Computed values

At the r²SCAN+rVV10 level, recoil-free γ-ray resonance absorption by gold-197 in rhombohedral RhAuBi6 (R-3, #148) shows a ΔEQ(Au) of 1.18 mm/s, a main component Vzz of the EFG tensor at Au of 11.1 ×10²¹ V/m² and an EFG asymmetry parameter η at the Au site of 0.00.
According to r²SCAN, triclinic Sr2RhIrO8 (P-1, #2) has a main component Vzz of the EFG tensor at Ir of -19.4 ×10²¹ V/m², an EFG asymmetry parameter η at the Ir site of 0.37, an absolute value of the nuclear quadrupole coupling constant of iridium of 383 MHz and a highest-frequency Ir NQR line of 196 MHz.
At the r²SCAN level, monoclinic Y2PtGa2 (C2/m, #12) shows a main component Vzz of the EFG tensor at Pt of 21.4 ×10²¹ V/m² and an EFG asymmetry parameter η at the Pt site of 0.25.
According to HSE, tetragonal MoOF2 (I4/m, #87) has a calculated energy gap of 1.82 eV.
At the r²SCAN level, orthorhombic AuTa2S4 (Imm2, #44) shows a main component Vzz of the EFG tensor at Au of -45.1 ×10²¹ V/m², an EFG asymmetry parameter η at the Au site of 0.10, an absolute value of the nuclear quadrupole coupling constant of gold of 597 MHz and a highest-frequency Au NQR line of 299 MHz.
At the r²SCAN+SOC level, trigonal FeCo2 (P-3m1, #164) shows an orbital moment μL of Fe for spins parallel to the c axis of 0.054 μ_B and an orbital magnetic moment of iron with spins along the a axis of 0.053 μ_B.
At the HSE06+SOC level, electrons in SrP2 (P21/c) shows a maximum S²σ/τ at 300 K of 5.5 ×10¹⁰ W/(m K² s).
At the r²SCAN+SOC level, tetragonal VNiRhZn (P4mm, #99) shows a magnetocrystalline anisotropy constant of -0.085 MJ/m³ and a MAE of -0.013 meV per magnetic atom.
At the HSE level, monoclinic BaAu2GeTe2S2 (C2, #5) shows a calculated direct band gap with SOC of 1.26 eV.
At the r²SCAN level, Ca3Pt6Si2 (Im-3m) shows a plasma frequency of 2.81 eV, a Fermi velocity vF (rms) of 4.38 ×10⁵ m/s and a resistivity–mean free path product (ρλ) of 29.5 ×10⁻¹⁶ Ω m².
At the GW (G0W0@HSE06) level, tetragonal CuIn3P2S2 (P-4m2, #115) shows a calculated minimum direct energy gap of 1.19 eV, a calculated band gap including spin-orbit coupling of 1.17 eV and a calculated direct band gap with SOC of 1.17 eV.
At the HSE level, Zn on Cu's site in KCu3Te2 (C2/m) (site 4i at 0.09 0 0.41) shows a transition level ε(0/+1) measured from the VBM of 0.76 eV, a transition level ε(0/+1) measured down from the CBM of 0.59 eV, a transition level ε(−1/0) measured from the VBM of 0.97 eV and a transition level ε(−1/0) measured down from the CBM of 0.39 eV.
According to r²SCAN shifted to the HSE06 gap, monoclinic CaCuPtO4 (C2/c, #15) has a n(589 nm) at 25° from the a axis of 2.27, an index of refraction at 589 nm for light polarized almost perpendicular to the ac-plane of 2.31 and a refractive index at 589 nm at 58° to the c axis of 2.45.
According to r²SCAN, recoil-free γ-ray resonance absorption by iridium-193 in monoclinic V9Ir (C2/m, #12) has a ΔEQ(Ir) of 0.38 mm/s, a main component Vzz of the EFG tensor at Ir of 2.47 ×10²¹ V/m² and an EFG asymmetry parameter η at the Ir site of 0.05.
According to HSE06+SOC, CB electrons in orthorhombic YPtGe2 (Immm, #71) has a 300 K Seebeck coefficient when doped to 1e+18 carriers per cubic centimeter of 3 μV/K, a 300 K Seebeck coefficient when doped to 1e+19 carriers per cubic centimeter of 3 μV/K, a 300 K Seebeck coefficient when doped to 1e+20 carriers per cubic centimeter of 3 μV/K and a 300 K Seebeck coefficient when doped to 1e+21 carriers per cubic centimeter of 3 μV/K.
At the r²SCAN+SOC level, Ca4SbAsO (I4mm) shows a ratio of a-axis electrical conductivity to relaxation time at 600 K without doping of 7.7e-06 ×10¹⁸ per Ω m s and an undoped electrical conductivity over relaxation time along the c axis at 600 K of 1.7e-06 ×10¹⁸ per Ω m s.
At the r²SCAN level, hexagonal Zr6CrSn2 (P-62m, #189) shows a Curie–Weiss temperature of -119 K.
At the r²SCAN level, monoclinic Th3SnN3 (C2/m, #12) shows a distance between the nearest thorium and nitrogen atoms of 2.31 angstrom and a distance between the nearest thorium and tin atoms of 3.45 angstrom.
According to r²SCAN+SOC, CB electrons in monoclinic Na6Ge2S7 (C2/c, #15) has a 900 K Seebeck coefficient when doped to 1e+21 carriers per cubic centimeter of -45 μV/K.
According to r²SCAN+SOC, KIrAsO6 (P312) has a magnetocrystalline anisotropy constant of 21.6 MJ/m³ and a MAE of 18 meV per magnetic atom.
According to r²SCAN, rhombohedral PbHg2TeO6 (R-3, #148) has a main component Vzz of the EFG tensor at Pb of 1.72 ×10²¹ V/m², a main component Vzz of the EFG tensor at Hg of 46.8 ×10²¹ V/m², an EFG asymmetry parameter η at the Hg site of 0.00, an absolute value of the nuclear quadrupole coupling constant of mercury of 438 MHz and a highest-frequency Hg NQR line of 219 MHz.
At the r²SCAN level, an Yb/diamond (100) Schottky contact shows an interfacial energy γ of 2.39 J m-2.
At the r²SCAN level, TaFeRhPt (Pmmm) shows a main component Vzz of the EFG tensor at Ta of 1.39 ×10²¹ V/m², an EFG asymmetry parameter η at the Ta site of 0.40, an absolute value of the nuclear quadrupole coupling constant of tantalum of 107 MHz and a highest-frequency Ta NQR line of 22.5 MHz.
According to HSE06+SOC, trigonal SnAs4Te7 (P-3m1, #164) has a Sa (undoped, 300 K) of -57 μV/K, a Sa (undoped, 600 K) of -12 μV/K, a Sa (undoped, 900 K) of -30 μV/K, an undoped thermopower at 300 K with ∇T along c of 520 μV/K and an undoped thermopower at 600 K with ∇T along c of 312 μV/K.
According to r²SCAN+rVV10, I4/mmm Hf3Te2(001) on P-43m Cu3VSe4(100) (remark: this method failed a lab check: work of separation) has a work of separation (WoS) of 0.35 J m-2.
According to r²SCAN+SOC, tetragonal YFe2P2 (I4/mmm, #139) has a magnetocrystalline anisotropy constant of 0.22 MJ/m³ and a MAE of 0.048 meV per magnetic atom.
At the r²SCAN level, orthorhombic PrPt (Pnma, #62) shows a main component Vzz of the EFG tensor at Pt of -16.3 ×10²¹ V/m² and an EFG asymmetry parameter η at the Pt site of 0.91.
At the r²SCAN+SOC level, orthorhombic Fe2Zn (Cmcm, #63) shows a m_orb(Zn) for M ∥ b of -0.002 μ_B and an orbital moment μL of Zn for spins parallel to the c axis of -0.002 μ_B.
According to r²SCAN with HSE06 band edges, nitrogen substituting for oxygen in rhombohedral La6WO12 (R-3, #148) (18f (0.04, 0.86, 0.89), growth conditions giving the lowest defect formation energy) has an energy of defect formation with the Fermi level at the gap centre of 1.42 eV.
At the r²SCAN with hybrid band edges level, the a-Sc0.7Nb0.3O1.8/Si interface (remark: a learned potential made the glass; this method failed its lab check) shows a conduction band offset Ec(Sc0.7Nb0.3O1.8) − Ec(Si) of 0.415 eV.
At the r²SCAN+SOC level, tetragonal CuInV4S8 (I-4m2, #119) shows a magnetocrystalline anisotropy constant of 0.018 MJ/m³ and a MAE of 0.0072 meV per magnetic atom.
At the r²SCAN level, recoil-free γ-ray resonance absorption by gold-197 in rhombohedral Rh2AuIn4 (R-3m, #166) shows a ΔEQ(Au) of -4.31 mm/s, a main component Vzz of the EFG tensor at Au of -40.6 ×10²¹ V/m² and an EFG asymmetry parameter η at the Au site of 0.00.